r2SCAN meta-GGA run on Mo (space group Im-3m), (100) cleavage with Au replacing Mo atoms at the fracture plane, 1 Au per 4 primitive in-plane unit cells (planar density 2.52 × 10¹⁴ cm⁻²), electrically neutral cell, fracture plane between layers initially 1.58 Å apart (remark: r2SCAN probably overstates the clean faces' magnetism) finished: decohesion stress at 0.25 Å opening without atomic relaxation = 25.2 GPa, decohesion stress at 0.45 Å opening without atomic relaxation = 34.3 GPa, decohesion stress at 0.65 Å opening without atomic relaxation = 36.8 GPa, decohesion stress at 0.9 Å opening without atomic relaxation = 34.3 GPa, decohesion stress at 1.4 Å opening without atomic relaxation = 24.7 GPa, decohesion stress at 2.2 Å opening without atomic relaxation = 11.0 GPa
r2SCAN meta-GGA run on Cu (space group Fm-3m), (111) cleavage with Ag replacing Cu atoms at the fracture plane, silver sheet concentration 18.09/nm², equivalent to 1 in each primitive planar cell, neutral supercell, split at an interlayer distance of 2.06 Å finished: decohesion stress at 2.2 Å opening without atomic relaxation = 2.59 GPa
r2SCAN meta-GGA run on Ru (space group P63/mmc), (0001) cleavage with Au replacing Ru atoms at the fracture plane, 1 Au per 4 primitive in-plane unit cells (planar density 3.95 × 10¹⁴ cm⁻²), electrically neutral cell, fracture plane between layers initially 2.13 Å apart finished: decohesion stress at 2.2 Å opening without atomic relaxation = 6.02 GPa